First-principles data

formula, symmetry, case, theory, remark, result
NbIr3Ga2, P4/mmm, at 5 GPa, r2SCAN, doubtful, shear modulus (Hill average) 125.7 GPa; Young's modulus (Hill average) 328.9 GPa; elastic constant C11 475.0 GPa; elastic constant C12 163.8 GPa; Poisson's ratio (Hill average) 0.308; longitudinal speed of sound in a polycrystal 5.362 km/s
IrNiPd4, Amm2, +0.75% biaxial strain in the (001) plane, PBEsol, -, longest distance from Ir to its first shell of neighbours 2.761 Å; strain normal to the (001) plane -0.703 %